First-principles data

[N12] Ag₅Sr₂Zn₅ [No. 47]: average DOS within approximately ±0.4 eV of the Fermi level = 0.440 states/eV per atom
[PET-MAD-S 1.6 (machine-learned potential)] AsPd₂Te [No. 187], (112̄0)-oriented surface, thickness t = 7.9 Å: E_surf = 0.58 J/m^2
[HSE12+SOC] Hf₂N₇Nb₃Zr₂ [No. 12]: calculated VBM–CBM gap = 0.00 eV
[PBEsol] Ge₃N₈Si₂Sn [No. 12]: lattice constant a = 10.01 Å, b lattice parameter = 5.780 Å, unit-cell parameter c = 5.844 Å
[r2SCAN] Mo₄RhV₅ [No. 123], (110)-oriented surface, thickness t = 6.4 Å: E_vac − E_F = 4.77 eV
[HSE06+D3] AlGa₃In₂SeTe₅ [No. 8]: calculated VBM–CBM gap = 1.77 eV
[PBEsol] Ti₂W [No. 139], (110)-oriented surface, thickness t = 6.8 Å: average DOS within approximately ±0.2 eV of the Fermi level = 1.706 states/eV per atom
[SevenNet-l3i5 (machine-learned potential)] CrBO4 [I-4]: bulk modulus K = 28 GPa